Computed values

HP3-SiS2(110) slab, 13.4 Å thin film / PBE / ionization energy: 6.77 eV